Simulation summary

r2SCAN, with the LDA for the positron gives Ba4Bi2Se (I-42d) a positron lifetime in the perfect crystal of 243 ps. B3LYP gives Pt7IrO15F (R3) a formation energy of -0.52 eV per atom. DFT (r2SCAN) predicts that CsCu2PaSe4 (C2/m) (elements: metals) (remark: another defect is cheaper) has an energy of the cheapest swap of two unlike atoms of 2.62 eV. DFT (r2SCAN) gives MgWN2 (P-6m2) a calculated band gap of 0.81 eV. DFT (r2SCAN) gives the (01-18) surface plane of InSn4Te2 (R3m) (remark: may be polar) a surface energy of 0.47 J/m². BEEF-vdW gives Pt4ZnSn7 (P-43m) a formation energy of -0.40 eV per atom. DFT (r2SCAN) predicts that UAl26B54 (P6/mmm) has a formation energy of -0.03 eV per atom. RPBE gives the (0001) surface plane of SrNi2 (P-3m1) (slab: large) an adsorption energy of H by RPBE of -0.52 eV, an adsorption energy of CO by RPBE of -0.44 eV and an adsorption energy of H less that of CO by RPBE of -0.09 eV.